Calculated properties

| Crystal | Space group | System | Functional | Elastic tensor component C$_{13}$ [GPa] | Elastic tensor component C$_{33}$ [GPa] | Elastic tensor component C$_{44}$ [GPa] |
|---|---|---|---|---|---|---|
| hexagonal tantalum phosphide TaP | #187 | constrained to the MoP lattice | optB88-vdW | 228.3 | 553.1 | 255.6 |